Calculated properties

Q: What does GGA-PBEsol give for the (100) surface of theta-Al2O3 (space group C2/m) (5.7 Å film)?
A: The electron affinity (EA) is 2.75 eV.
Experiment gives Al2O3 (phase not stated) an electron affinity of 1.35 eV.

Task: estimate the PBE0 result for Cl substituting for O (site 2 of 2) in BaSr2Ti3O9 (space group P-3m1) (1 in 18).
Answer: calculated highest occupied to lowest unoccupied eigenvalue gap 0.000 eV

Task: estimate the r²SCAN result for ordered Sn<sub>0.25</sub>Si<sub>0.75</sub>O<sub>2</sub> (space group No. 5).
Answer: static dielectric constant κ 4.6

Task: estimate the LDA result for FePtNi2 (space group Pmmm) (remark: doubtful: it includes the strain energy of another functional's geometry).
Answer: E<sub>f</sub> -0.05 eV atom⁻¹

Q: What does PET-MAD-S 1.6 (machine-learned potential) give for Ge<sub>5</sub>C<sub>7</sub> (space group No. 8)?
A: The Hill shear modulus is 52.03 GPa, the E<sub>VRH</sub> is 135.8 GPa, the highest phonon frequency at q = 0 for the cell used in the calculation is 1578 1/cm, the ν (Hill average) is 0.305, the polycrystalline longitudinal sound velocity is 6.091 km s⁻¹ and the transverse wave speed c<sub>T</sub> in a polycrystalline solid is 3.228 km s⁻¹.

Task: estimate the RPBE result for the (1 1 0) surface of Ta<sub>2</sub>O<sub>5</sub> (space group No. 65) (3.7 Å film).
Answer: electron affinity (EA) 3.75 eV
Measurements on Ta2O5 (phase not stated) find an electron affinity of 3.3 eV.

Task: estimate the GGA-PBE result for the (1 1 0) surface of ordered Zr<sub>0.5</sub>Ti<sub>0.5</sub>Si<sub>2</sub> (space group No. 22) (8.6 Å film).
Answer: mean nearest-neighbour distance 2.543 Å, geometric slab thickness excluding atomic radii 7.719 Å and closest atom–atom distance 2.450 Å

Task: estimate the GGA-PBEsol result for neutral Ga<sub>i</sub> in ordered In<sub>0.5</sub>Ga<sub>0.5</sub>N (space group No. 156) (48-atom cell, from the pure elements).
Answer: E<sub>form</sub> 4.55 eV

Task: estimate the r²SCAN result for L10 FeNi.
Answer: near-Fermi-level density of states (DOS, window half-width ≈ 0.2 eV) 0.557 states/eV per atom, mean carrier speed at the Fermi energy 5.481 10⁵ m/s, spin polarization ratio near the Fermi energy -52.32 % and max. atomic spin moment m<sub>s</sub> 2.886 Bohr magnetons
When Fe0.5Ni0.5 (alloy, Fm-3m) is measured, the ordered moment is 2.54 μB (single crystal, for Fe, 300 K, disordered, neutron scattering).

Q: What does GGA-PBEsol give for the (0001) surface of hexagonal Ni<sub>3</sub>Sn (6.3 Å film)?
A: The mean nearest-neighbour distance is 2.524 Å, the geometric slab thickness excluding atomic radii is 4.504 Å and the closest atom–atom distance is 2.499 Å.

Task: estimate the GGA-PBE result for a (010)-oriented slab of TaW (about 9 Å thick ({110} on the underlying cubic axes), with Nb for the outermost Ta).
Answer: WF 4.63 eV

Task: estimate the HSE06@PBE result for the (1 0 0) surface of rutile-type ZrO<sub>2</sub> (12.3 Å film).
Answer: valence band maximum below the vacuum level 8.75 eV

Task: estimate the GGA-PBEsol result for the (001) surface of rutile MoO2 (space group P42/mnm) (4.7 Å film).
Answer: near-Fermi-level density of states (DOS, window half-width ≈ 0.2 eV) 0.335 states/eV per atom

Q: What does rev-vdW-DF2 give for MoSeTe (space group No. 186) (remark: without LO-TO splitting)?
A: The highest phonon wavenumber at q = 0 (without LO–TO splitting) is 315 1/cm.

Task: estimate the r²SCAN result for ordered ScAl<sub>0.5</sub>In<sub>0.5</sub>Si<sub>2</sub>O<sub>7</sub> (space group No. 5).
Answer: ρ 3.848 g/cm^3, mean nearest-neighbour distance 1.702 Å, unit cell dimension a 10.09 Å, cell parameter along the b axis 8.358 Å, lattice parameter c 6.466 Å and lattice angle β of the conventional cell 116.0 deg

Q: What does GGA-PBE give for HfMoCN (space group No. 156)?
A: The near-Fermi-level density of states (DOS, window half-width ≈ 0.2 eV) is 0.354 states/eV per atom and the mean carrier speed at the Fermi energy is 3.584 10⁵ m/s.

Q: What does GGA-PBE give for In<sub>3</sub>Ga<sub>3</sub>P<sub>5</sub>Sb (space group No. 6)?
A: The calculated band gap is 0.00 eV.

Task: estimate the HSE06@PBE result for the (0 0 1) surface of Bi<sub>2</sub>Se<sub>3</sub> (space group No. 62) (11.4 Å film).
Answer: electron affinity (EA) 4.10 eV

Task: estimate the GGA-PBEsol result for the (11-20) surface of ordered HgS<sub>0.5</sub>Se<sub>0.5</sub> (space group No. 156) (8.5 Å film).
Answer: surface energy γ 0.16 J m⁻²

Q: What does r²SCAN give for Li<sub>2</sub>SeO<sub>4</sub> (space group No. 14)?
A: The electron band mass is 0.72 m_e.

Q: What does GGA-PBEsol give for O substituting for N in Zr2CN (space group Pmmm) (under +3% of biaxial strain in the (100) plane ({110} on the underlying cubic axes), 1 in 8)?
A: The unit cell dimension a is 3.210 Å, the cell parameter along the b axis is 3.358 Å, the lattice parameter c is 4.751 Å, the average bond length at the dopant site (6 nearest neighbors) is 2.412 Å and the relative change in volume per atom is -0.074 %.

Task: estimate the SevenNet-0 (machine-learned potential) result for the (110) surface of quaternary Heusler VFeCoAl (space group F-43m) (4.0 Å film).
Answer: surface energy γ 2.16 J m⁻²

Q: What does GGA-PBE give for the (110) surface of SnSi2 (space group I4/mmm) (11.8 Å film) (remark: doubtful: the k-mesh, or the interpolation on it, may be too coarse)?
A: The near-Fermi-level density of states (DOS, window half-width ≈ 0.2 eV) is 0.422 states/eV per atom.

Task: estimate the GGA-PBE result for the (11-20) surface of ordered Cd<sub>0.5</sub>Hg<sub>0.5</sub>S<sub>0.75</sub>Se<sub>0.25</sub> (space group No. 156) (4.3 Å film).
Answer: valence band maximum below the vacuum level 5.81 eV